DFT results

Q: What does DFT (r2SCAN) give for an O atom (bonded to 3 Ga and 1 Zn; 3.21 Å from the defect) at an O vacancy (charge 0; the missing O was bonded to 1 Ga and 3 Zn; nearest metals Ga at 1.6 Å, Zn at 1.8 Å, Zn at 1.8 Å, Zn at 3.1 Å and Ga at 3.4 Å) in amorphous InGaZnO4 (cooled at 3 K/ps) (remark: such values missed their lab check; a learned potential made the glass)?
A: The ¹⁷O C_Q is -3.80 MHz and the quadrupolar asymmetry parameter η_Q is 0.30.